trigonal Al₃Ni₂ in P3̄m1, No. 164, argon interstitial, at 1 bar Ar, assuming no compound formation by r²SCAN (remark: not checked against measurements) → log10 of the solubility in Ar atoms per host atom (100 °C) -98.5, log10 of the solubility in Ar atoms per host atom (400 °C) -57.5, log10 of the solubility in Ar atoms per host atom (800 °C) -38.5